intermetallic Rb2KAu3Bi2 in R-3m, pressure: 2 GPa / PBEsol (remark: doubtful) / average ε∞: 13.86 / long-wavelength index of refraction (isotropic average): 3.723